Calculated properties

- Sc2Rh5Sb (Pbam): DFT (r2SCAN) minimum rhodium–antimony bond distance d_min 2.65 angstrom, minimum scandium–rhodium bond distance d_min 2.68 angstrom
- MgZrGe (Pnma, #62): DFT (r2SCAN) mean interband ε″ (800–2500 nm) 29
- Y2Cu2Ga (Immm, #71): DFT (r2SCAN) net spin moment 0.1 μ_B/atom
- Y4CoPd3 (P4/mmm, #123): DFT (r2SCAN) yttrium 4d density of states at the Fermi energy per eV per yttrium atom 0.62, cobalt 3d density of states at the Fermi energy per eV per cobalt atom 0.29, palladium 4d density of states at the Fermi energy per eV per palladium atom 0.18
- Sr2Ir4AlGe3 (P-4m2, #115): DFT (r2SCAN) CIELAB lightness L* 76, CIE a* 5, b* (CIELAB color) -1, C* 5
- Ba5La (P2/m, #10): DFT (r2SCAN) density of states at the Fermi level 1.02 per eV per atom
- KNaHfCl6 (P-31c, #163): r²SCAN+rVV10 principal component of the electric field gradient at the chlorine site 6.59 ×10²¹ V/m², (Vxx − Vyy)/Vzz at the Cl site 0.21, Cl NQCC (absolute value) 13.0 MHz, highest ν_NQR(Cl) 6.55 MHz
- Ba6Bi3P (P2_1/c, #14): r²SCAN+rVV10 3p-projected electron count per P site in the occupied bands 5.0, normalized first moment of the occupied P 3p projected density of states about the VBM -0.98 eV
- C12H11ClFeO (P2_1, #4): r²SCAN+rVV10 minimum hydrogen–carbon bond distance d_min 1.08 angstrom, minimum carbon–oxygen bond distance d_min 1.22 angstrom, closest C–C contact distance 1.42 angstrom, minimum carbon–chlorine bond distance d_min 1.78 angstrom, minimum iron–carbon bond distance d_min 2.01 angstrom
- Sc2Fe3Co (P63/mmc): DFT (r2SCAN) mean Bader atomic volume of scandium 11.1 Å³, mean Bader atomic volume of iron 16.1 Å³, mean Bader atomic volume of cobalt 16.7 Å³
- Y3Mo2N6 (I4/mmm, #139): DFT (r2SCAN) principal component of the electric field gradient at the molybdenum site 17.0 ×10²¹ V/m², (Vxx − Vyy)/Vzz at the Mo site 0.00, Mo NQCC (absolute value) 9.06 MHz, highest ν_NQR(Mo) 2.72 MHz
- Hf4MnRu3 (Pmmm, #47): DFT (r2SCAN) 5d-projected electron count per Hf site in the occupied bands 2.9, occupied Hf 5d band centre relative to EF -2.47 eV, 3d-projected electron count per Mn site in the occupied bands 6.0, occupied Mn 3d band centre relative to EF -0.95 eV, 4d-projected electron count per Ru site in the occupied bands 7.4, occupied Ru 4d band centre relative to EF -2.54 eV
- C11H14O3 (P1, #1): r²SCAN+rVV10 shifted to the HSE06 gap 589 nm refractive index along an indicatrix axis inclined at 53° to b 1.62, 589 nm refractive index along an indicatrix axis inclined at 44° to b 1.67, RI at 589 nm (42° from the c axis) 1.70
- MnNbS4 (C2/m, #12): r²SCAN+rVV10 plasma frequency 2.46 eV, Fermi-surface rms average of vF 3.77 ×10⁵ m/s, ρ·λ 33.3 ×10⁻¹⁶ Ω m², minimum plasma frequency 1.08 eV, largest principal plasma frequency 3.22 eV, ρλ product along the best axis 19.9 ×10⁻¹⁶ Ω m²
- Y2CuN (Cmcm, #63): DFT (r2SCAN) rigidity modulus 48.8 GPa, Young's modulus 126 GPa, transverse contraction ratio 0.29, volumetric mass density 5.91 g/cc, B 98.6 GPa, universal anisotropy index A^U 0.65
- BiN2F3 (P2_1/m, #11): r²SCAN+rVV10 shifted to the HSE06 gap RI at 589 nm (21° from the c axis) 1.55, index of refraction along b at a wavelength of 589 nm 1.59, n(589 nm) at 17° from the a axis 1.69
- Ba2SrBi2 (Ibam, #72): r²SCAN+rVV10 electron density-of-states effective mass 0.19 m_e, 300 K effective density of conduction-band states NC 2e+18 per cm³, energy separation to the next conduction band 0.36 eV, effective mass of a hole (m*h) 0.41 m_e, density of states effective mass of holes 0.50 m_e, VB effective density of states at room temperature 9e+18 per cm³
- Tl3HoSb2Se6 (C2/m, #12): r²SCAN+rVV10 shifted to the HSE06 gap (remark: 4f levels left out) calculated onset energy in excess of the band gap Eg 0.51 eV, photon energy at which the direct absorption coefficient reaches 10 μm⁻¹ 1.88 eV, linear absorption coefficient (direct transitions, 589 nm) 18 per μm, theoretical maximum power conversion efficiency of a 0.5 μm thick solar cell from direct absorption 19.6 %
- LiRhP4O12 (C2/c, #15): DFT (r2SCAN) energy spacing of the two uppermost valence bands 0.00 eV
- C7H17NO7S (P-1, #2): r²SCAN+rVV10 average volume per atom 8 A^3/atom
- Sr2Pt7ZnP3 (I-4m2): DFT (r2SCAN) bulk elastic modulus 153 GPa
- (NO2)RuF6 (Cmmm, #65): r²SCAN+rVV10 minimum nitrogen–oxygen bond distance d_min 1.11 angstrom, minimum ruthenium–fluorine bond distance d_min 1.86 angstrom
- Bi2MoSbO8 (Cmmm): r²SCAN+U 5s-projected electron count per Sb site in the occupied bands 0.8, normalized first moment of the occupied Sb 5s projected density of states about the VBM -8.81 eV, 5p-projected electron count per Sb site in the occupied bands 1.1, normalized first moment of the occupied Sb 5p projected density of states about the VBM -5.51 eV, 2p-projected electron count per O site in the occupied bands 5.0, normalized first moment of the occupied O 2p projected density of states about the VBM -3.50 eV
- LiNi4Cd (F-43m): DFT (r2SCAN) real permittivity ε′ at 633 nm -9.8, imaginary relative permittivity (2nk) at 633 nm 19